Calculated properties

HSE06 run on Na7Lu7Cd2O16 in P222 finished: calculated density = 7.50 g cm⁻³, ΔE vs. competing phases = 20 meV atom⁻¹
QSGW with the vertex run on ZnNH in Cc finished: vertex-corrected QSGW band gap = 3.02 eV, minimum vertical gap E_g,dir at the vertex-corrected QSGW level = 3.02 eV
PBE+U run on orthorhombic LaMnO3 finished: maximum on-site magnetic moment = 3.41 Bohr magnetons, magnetization = 0.73 T, magnetic energy difference ΔE = E_other − E_FM (lowest-energy other order) = 7 meV per magnetic atom; vs measured: ordered moment = 3.9 μB (perovskite, for Mn)
r²SCAN+rVV10 run on Pd3As5Br21 in P-1 finished: calculated density = 4.26 g cm⁻³, ΔE vs. competing phases = 27 meV atom⁻¹, cohesive energy = 2.49 eV/atom